{"compound": "a-InGaZnO4", "system": "O atom (bonded to 2 In and 2 Zn; 3.13 Å from the defect) at an O vacancy holding one H (charge +1; as H on metal; the missing O was bonded to 2 In and 2 Zn; nearest metals Zn at 1.9 Å, In at 2.0 Å, In at 2.4 Å, Zn at 2.5 Å and Zn at 3.8 Å)", "method": "HSE06 on r²SCAN geometries", "remark": "such values missed their lab check; a learned potential made the glass", "¹⁷O quadrupolar coupling constant C_Q [MHz]": -3.35}